Simulation summary

Formula	System	Theory	Remark	Effective coordination number of Si	Largest displacement of Si from its ideal site [Å]	Largest displacement of O from its ideal site [Å]
superlattice of alternating (001) layers of anatase TiO<sub>2</sub> and SiO<sub>2</sub>	I-4m2 phase, 5/1 cation-layer periodicity, no external stress	r2SCAN+rVV10	not checked against measurements; functionals give different space groups	5.7	0.00	0.26